First-principles data

PBEsol run on NiBi2O6 (space group Pnnm) finished: formation energy per atom = -0.95 eV/atom
HSE06+D3 run on TlLiBr2Cl2 (space group Cm) finished: atomic volume = 26.9 Å³ per atom
PBEsol run on PbAl2BaO6 (space group R-3) finished: effective mass of electrons = 0.47 m0
r2SCAN run on PtLi2H6 (space group Fm-3m) finished: atomic volume = 8.2 Å³ per atom
PBEsol run on Cr4Mo2NbZrC4 (space group I4mm), at 5 gigapascals finished: atomic volume = 11.1 Å³ per atom
PBEsol+SOC run on Ni2SSe (space group P-4m2) finished: mean density of states in a window of roughly ±0.2 eV centred on EF = 0.634 states/eV per atom
PBEsol run on SbPS2Se2 (space group P1) finished: isotropic aggregate VS = 1.590 km s⁻¹, elastic-constant Debye temperature TD = 178.6 K
PBEsol run on ZnLiKS2 (space group I-4m2) finished: Voigt–Reuss–Hill shear modulus = 18.20 GPa, VRH Young's modulus = 46.21 GPa, second-order elastic constant C11 = 85.56 GPa, second-order elastic constant C12 = 9.85 GPa, second-order elastic constant C13 = 15.24 GPa